BiTlSeBr2 [P2_1/m, no. 11] by rev-vdW-DF2 => formation energy -0.64 eV/atom
cesium chromium trichloride [Pm-3m, no. 221] by r²SCAN+rVV10 => formation energy -1.89 eV/atom
Mg3(BO3)2 [Pnnm] by PBE0 => formation energy -2.76 eV/atom
hafnium carbodiimide [C2/c, no. 15] by r2SCAN meta-GGA => formation energy -0.61 eV/atom